Calculated properties

Formula & Symmetry & System & Functional & Remark & Result \\
\hline
CGeSi$_{8}$ & Cm, No. 8 & neutral Si on the Ge site, 60-atom cell & PBE0-1/3 & - & theoretical widest band gap in the vicinity of the Fermi level 1.422 eV; theoretical HOMO-LUMO gap 1.422 eV \\
Al$_{16}$Pt$_{7}$Ti$_{6}$ & Fm$\bar{3}$m, No. 225 & Ti-site Nb, 1 in 6 & r2SCAN meta-GGA & - & cell parameter a 12.15 Å; average distance from the dopant site to its 16 nearest neighbors 3.045 Å; relative variation of the volume per atom -0.112 % \\
GePdPt & P4/nmm, No. 129 & - & r2SCAN meta-GGA & - & E$_{f}$ -0.47 eV atom⁻¹ \\
Ge$_{2}$Sn & Cm, No. 8 & - & HSE12 & doubtful: the average over energy may be far from the value at the Fermi level itself, and can even change the other way & density of states within about 0.4 eV of the Fermi energy 0.028 states/eV per atom \\